Simulation summary

crystal	system	theory	remark	result
gaseous Zn(OMe)	name: methoxozinc	B2GP-PLYP-D3(BJ)//ωB97X-D3(BJ)	not checked against measurements; the ion is at best metastable	adiabatic ionization potential 8.36 eV
gaseous TiI2	name: titanium diiodide	r2SCAN-D4//ωB97X-D3(BJ)	not checked against measurements	adiabatic ionization potential 7.63 eV
gaseous C3F3	name: trifluoropropargyl radical	B2GP-PLYP-D3(BJ)//ωB97X-D3(BJ)	-	adiabatic ionization potential 7.97 eV; adiabatic electron affinity 2.09 eV
gaseous WF3(NH2)	name: amidotrifluorotungsten	B2GP-PLYP-D3(BJ)//ωB97X-D3(BJ)	not checked against measurements	adiabatic ionization potential 7.73 eV; EA_vert 1.03 eV; adiabatic electron affinity 1.35 eV; negative-ion vertical detachment energy 1.75 eV
gaseous MgF2	name: magnesium difluoride	ωB97M-V//ωB97X-D3(BJ)	not checked against measurements; unsure, as CCSD(T) disagrees	adiabatic ionization potential 12.63 eV
gaseous W(CO)4	name: tetracarbonyltungsten	ωB97M-V//ωB97X-D3(BJ)	not checked against measurements; far from the other functionals	adiabatic ionization potential 7.83 eV
gaseous IrMeF3	name: trifluoro(methyl)iridium	B2GP-PLYP-D3(BJ)//ωB97X-D3(BJ)	not checked against measurements; a ground state's spin is unsure	adiabatic ionization potential 9.47 eV; EA_vert 3.22 eV; adiabatic electron affinity 3.77 eV
gaseous EtCOMe	name: 2-butanone	r2SCAN-D4//ωB97X-D3(BJ)	-	adiabatic ionization potential 9.08 eV
gaseous RuMeF3	name: trifluoro(methyl)ruthenium	r2SCAN-D4//ωB97X-D3(BJ)	not checked against measurements; a ground state's spin is unsure; lacks the spin-orbit correction	IE_ad (rearranged cation structure) 10.19 eV
gaseous GaMe2(CF3)	name: dimethyl(trifluoromethyl)gallium	r2SCAN-D4//ωB97X-D3(BJ)	not checked against measurements	adiabatic ionization potential 8.76 eV; adiabatic electron affinity 0.70 eV; negative-ion vertical detachment energy 1.61 eV
gaseous SBr	name: sulfur monobromide	B2GP-PLYP-D3(BJ)//ωB97X-D3(BJ)	-	adiabatic ionization potential 9.29 eV
gaseous SnMe2(NEt2)	name: (diethylamido)dimethyltin	ωB97M-V//ωB97X-D3(BJ)	not checked against measurements	adiabatic ionization potential 5.91 eV
gaseous Se(OH)(OiPr)	name: hydroxo(isopropoxo)selenium	ωB97M-V//ωB97X-D3(BJ)	not checked against measurements; the ion is at best metastable	adiabatic ionization potential 8.20 eV
gaseous ZrCl(OMe)	name: chloro(methoxo)zirconium	CCSD(T)//ωB97X-D3(BJ)	not checked against measurements; a ground state's spin is unsure	adiabatic ionization potential 6.45 eV; EA_vert 1.02 eV; adiabatic electron affinity 1.17 eV
gaseous c-C4H7F	name: fluorocyclobutane	r2SCAN-D4//ωB97X-D3(BJ)	-	adiabatic ionization potential 9.57 eV
gaseous CF3CFCF2CF2CF2CF3	-	ωB97M-V//ωB97X-D3(BJ)	not checked against measurements	IE_ad (rearranged cation structure) 9.31 eV
gaseous Fe(NO)2	name: dinitrosyliron	CCSD(T)//ωB97X-D3(BJ)	not checked against measurements	adiabatic ionization potential 7.50 eV; EA_vert 1.83 eV
gaseous AlI2	name: aluminium diiodide	B2GP-PLYP-D3(BJ)//ωB97X-D3(BJ)	-	adiabatic ionization potential 7.12 eV
gaseous CF3CH2CHF2	name: 1,1,1,3,3-pentafluoropropane	B2GP-PLYP-D3(BJ)//ωB97X-D3(BJ)	the ion is at best metastable	adiabatic ionization potential 12.06 eV
gaseous IrF2Cl2	name: dichlorodifluoroiridium	r2SCAN-D4//ωB97X-D3(BJ)	not checked against measurements; a ground state's spin is unsure	adiabatic ionization potential 10.59 eV
gaseous GeCl2I2	name: dichlorodiiodogermane	CCSD(T)//ωB97X-D3(BJ)	not checked against measurements	adiabatic ionization potential 9.60 eV; adiabatic electron affinity 2.35 eV
gaseous Me2S2	name: dimethyl disulfide	r2SCAN-D4//ωB97X-D3(BJ)	-	adiabatic ionization potential 7.78 eV
gaseous CF3CHO	name: trifluoroacetaldehyde	r2SCAN-D4//ωB97X-D3(BJ)	-	adiabatic ionization potential 10.70 eV
gaseous Hf(OMe)3(PH3)	name: trimethoxo(phosphine)hafnium	ωB97M-V//ωB97X-D3(BJ)	not checked against measurements	adiabatic ionization potential 4.44 eV
gaseous Ga(NEt2)3	name: tris(diethylamido)gallium	r2SCAN-D4//ωB97X-D3(BJ)	not checked against measurements	adiabatic ionization potential 6.66 eV; adiabatic electron affinity 0.22 eV; negative-ion vertical detachment energy 1.11 eV
gaseous AlCl2	name: aluminium dichloride	CCSD(T)//ωB97X-D3(BJ)	-	adiabatic ionization potential 7.82 eV
gaseous ZrBr4	name: zirconium tetrabromide	ωB97M-V//ωB97X-D3(BJ)	not checked against measurements	adiabatic ionization potential 10.37 eV; EA_vert 1.46 eV; adiabatic electron affinity 1.93 eV; negative-ion vertical detachment energy 2.34 eV
gaseous SiHFBr	name: bromofluorosilyl radical	r2SCAN-D4//ωB97X-D3(BJ)	-	adiabatic ionization potential 8.06 eV
gaseous FeCpMe(CO)	name: carbonyl(cyclopentadienyl)(methyl)iron	ωB97M-V//ωB97X-D3(BJ)	not checked against measurements; a ground state's spin is unsure	adiabatic ionization potential 7.16 eV
gaseous Ru(MeCp)2	name: bis(methylcyclopentadienyl)ruthenium	PBE0-D3(BJ)//ωB97X-D3(BJ)	not checked against measurements	adiabatic ionization potential 6.88 eV
gaseous [ZnBr2]2	name: zinc dibromide dimer	ωB97M-V//ωB97X-D3(BJ)	not checked against measurements	adiabatic ionization potential 10.24 eV; EA_vert 0.59 eV; adiabatic EA (anion rearranges during geometry optimization) 1.96 eV; vertical detachment energy of the rearranged negative ion 3.50 eV
gaseous (CH3)3SiOSi(CH3)2OSi(CH2)(CH3)2	-	ωB97M-V//ωB97X-D3(BJ)	not checked against measurements	IE_ad (rearranged cation structure) 5.75 eV